- Ag2 Br5 Cl1 Hf1 [Cm, no. 8]: r²SCAN+rVV10 energy of mixing from Ag2HfCl6 and Ag2HfBr6 in the P-31m structure -0.366 meV/atom